DFT results

[PBEsol+D3(BJ)] indium nitride [No. 194] (remark: doubtful: it includes the strain energy of another functional's geometry): E − E(R3m) = 285.3 meV/atom
[M05-2X] La₂PbI₂ [No. 166], -0.5% biaxial strain in the (001) plane: optical absorption threshold at 10 per micron = 2.971 eV, reflectance (589 nm) = 22.95 %, index of refraction at 589 nm = 2.839, extinction coefficient k at 589 nm = 0.000, index of refraction at 193 nm = 2.524, extinction coefficient k at 193 nm = 1.368
[r2SCAN+D3(BJ)] TiVPtS6 [Cm], -2% biaxial strain in the (010) plane: net magnetization = 0.11 μB per atom
[DFT (r2SCAN)] cesium hexachlororhenate [No. 225]: formation enthalpy = -1.63 eV/atom